Calculated properties

Compound & Symmetry & System & Functional & Remark & Result \\
\hline
Ni3Zn3GaSb & Amm2 & +2.4% biaxial strain in the (001) plane, other dimensions held & LAK & - & average DOS within approximately ±0.2 eV of the Fermi level 0.395 states/eV per atom \\
orthorhombic Hf$_{2}$ZrRuN$_{4}$ & Pmmm & biaxially strained by +1.6% in the (001) plane, cell otherwise fixed & DFT-r2SCAN & - & average DOS within approximately ±0.2 eV of the Fermi level 0.342 states/eV per atom; strain energy 11.03 meV/atom; direction-averaged in-plane stress σ$_{ip}$ (positive for tension) 9.795 GPa \\
orthorhombic Au$_{3}$Cu$_{3}$Sn$_{2}$ & Amm2 & +2.25% [001]/[100] shear strain & DFT (LDA) & - & theoretical band-gap energy 0.00 eV \\
rhombohedral TeSO$_{6}$ & R$\bar{3}$ & at a pressure of 4.5 GPa & DFT-PBEsol & - & unit-cell edge length a 4.593 Å; unit cell dimension c 12.20 Å; theoretical density 5.712 g/cm^3; avg. NN distance r$_{NN}$ 1.695 Å; minimum first-shell distance around S 1.658 Å; maximum first-shell S–neighbour separation r$_{max}$ 1.658 Å \\
monoclinic Si$_{8}$C$_{5}$Ge$_{3}$ & Cm & uniaxial strain ∥ [001]: +2.4%, transverse dimensions constant & PET-OMat-S (machine-learned potential) & - & strain energy 6.110 meV/atom; uniaxial tensile stress (negative in compression) 5.682 GPa \\
trigonal Y$_{2}$Ag$_{2}$MgSn & P3m1 & - & DFT-r2SCAN & - & theoretical band-gap energy 0.00 eV \\
orthorhombic Cs$_{2}$PbS$_{3}$ & Cmcm & - & DFT-r2SCAN & doubtful: it includes the strain energy of another functional's geometry & heat of formation -0.90 eV atom⁻¹ \\
monoclinic TaNbO$_{5}$ & Pm & biaxially strained by +3% in the (001) plane, cell otherwise fixed & DFT-PBE & doubtful & m$_{e}$* 0.47 m0 \\
rhombohedral Y$_{2}$Sc$_{4}$InN$_{7}$ & R3m & +1% equibiaxial strain in (11$\bar{2}$0) & DFT-PBE & doubtful & m$_{e}$* 0.31 m0 \\
Mo6AgS8 & R-3 & +1.5% uniaxial strain along [1-100] & GFN1-xTB (tight binding) & doubtful: the cells may differ in a second way, such as a distortion that only some of them made, so their differences needn't come from the stated change & volume 19.1 Å^3/atom \\
rutile HfO2 & P42/mnm & +1.2% uniaxial strain along [100] & DFT-PBEsol & - & strain energy 0.703 meV/atom; uniaxial tensile stress (negative in compression) 1.656 GPa \\
monoclinic HgNiF$_{4}$ & P2$_{1}$/c & - & PBE+U & - & highest spin magnetic moment among all atomic sites 1.840 μ_B \\